The recoil ejection of CuBr from the surface of Br-modified Cu(111) (1.5 Br nm⁻² added to the bare surface) (kick along the outward normal to the group CuBr as a whole with ligands that it shared with its neighbours, which has 9 Cu-Cu and 2 Br-Cu bonds to the surface and whose Cu lies 2.02 Å below the highest atom, 0.66 nm² cell at 0 K) was studied in r2SCAN (remark: this method missed its lab check on differences between elements' cohesive energies), where its E_removal (neutral CuBr to infinite separation, unrelaxed) equals 4.89 eV.

An O atom (of a hydroxyl; neighbours Zn at 2.03 Å (which has 4 O), Zn at 2.09 Å (4 O), In at 2.15 Å (5 O); H at 0.980 Å; 0.98 Å from the defect) at interstitial H (charge +1; as a hydroxyl; nearest metals Zn at 2.4 Å, In at 2.5 Å, Zn at 2.8 Å, Zn at 2.9 Å and Ga at 3.2 Å) in amorphous InGaZnO4 of low density (4.75 g/cm³) (1 eV broadening, energy scale calibrated to ZnO's measured peak) was studied in LAK with a full core hole on r2SCAN geometries (remark: such values missed their lab check; a learned potential made the glass; includes a lasting rearrangement of the glass), where its oxygen K-edge XAS onset (0.25 Mb cross-section threshold) equals 533.57 eV, its centroid energy of the O K-edge absorption spectrum between 528 and 548 eV equals 539.58 eV, its O K-edge XANES peak energy (peak 1 of 2) equals 535.5 eV and its hν at the 2nd of 2 O K-edge absorption maxima equals 538.4 eV.

Within r2SCAN+rVV10, tricarbonyl(trimethylenemethane)ruthenium adsorbed on a full inhibitor layer of pyridine (bound by pyridine → pyridine*; 2.5 per nm²), less one molecule per cell, on clean Ru(0001) (cell footprint 1.57 nm²) (remark: not checked against measurements) is found to have a molecular E_ads, negative for exothermic adsorption of -3.12 eV.

Mo((CH3)3CN)(N(CH3)2)* → Mo(N(CH3)2)* + (CH3)3CN* on the Mo(321) surface was studied in harmonic transition-state theory on rev-vdW-DF2 (remark: this method missed its lab check on barriers), where its log10 kb (s⁻¹ per site, unit coverages) at 300 °C equals 7.4.

zinc blende AlN with Mg on 4.17% of the cation sites and Ti on 4.17% of the cation sites (stress-free, one quasi-random Al44Mg2Ti2N48 cell) was studied in PBEsol (remark: not checked against measurements), where its unit-cell parameter a equals 4.398 Å.

Within B2GP-PLYP-D3(BJ)//ωB97X-D3(BJ), gas-phase Ru(CO)⁺ production via e⁻ + Ru(CO)(NH3) → Ru(CO)⁺ + NH3 + 2e⁻ (remark: not checked against measurements) is found to have a thermodynamic energy threshold E_thr at 0 K of 8.97 eV.

Within optB88-vdW//rev-vdW-DF2, splitting of CH2CCCHCHCHCO* into co-products CH2CCCHCHCH* and CO* on the (211) face of rhodium (remark: the same calculation in rev-vdW-DF2 missed its lab check) is found to have a forward barrier Ea,fwd, referenced to the adsorbed reactant of 0.53 eV.

gaseous Ta(NtBu)Cl3⁻ (doublet, anion of: (tert-butylimido)trichlorotantalum) was studied in ωB97X-D3(BJ), where its zero-point vibrational energy equals 3.525 eV.

Within HSE06, a Ga dangling bond (backed by three N) with added F near the interface of Al2SiO5 on GaN(0001) (0.8 Å into the GaN from interface 1, the Ga face, (0001), of GaN against Al2SiO5) (remark: one site in one model; the site was built around H, so may be tight; a lower structure may be missing; the passivant also bonds to other atoms; not checked against measurements) is found to have a final-minus-initial energy of the passivation reaction, exchanging atoms with molecular F2, at EF = Ev + Eg/2 of GaN of -3.25 eV and a passivation reaction energy (negative if exothermic) from HF, releasing 1/2 H2 (Fermi level at mid-gap of GaN) of -0.35 eV.

The reaction O-H* + HfCp(NMe2)3 → O-Hf(NMe2)3* + CpH (HfCp(NMe2)3 = (cyclopentadienyl)tris(dimethylamido)hafnium) on methylated amorphous SiO2 (a model of SiOCH), with 2.8 Si-CH3 and 1.4 OH per nm² (1.45 nm² cell) was studied in ωB97M-V//r2SCAN+rVV10 (remark: not checked against measurements; one patch of a glass that a learned potential made; the slab may have a lower form), where its E(separated products) − E(separated reactants) equals -0.74 eV.

Within r2SCAN, interstitial hydrogen near the Si4O5N2/Si(001) heterointerface (Δz = 5.5 Å into Si from interface 1, 2 Si bonded in the +1 state, 1 Si in the -1 state) (remark: one site in one model; shallow levels aren't counted; its depth differs with its charge) is found to have a charge state of lowest formation energy with EF at the silicon valence band edge of 1 e and a q at EF = E_CBM of Si of -1 e.

Within B2GP-PLYP-D3(BJ)//ωB97X-D3(BJ), the gas-phase dissociative electron attachment e⁻ + Hmmp → CH3OCH2C(CH3)OH + CH3⁻ (parent molecule: 1-methoxy-2-methyl-2-propanol) (remark: not checked against measurements) is found to have a thermodynamic energy threshold E_thr at 0 K of 3.57 eV.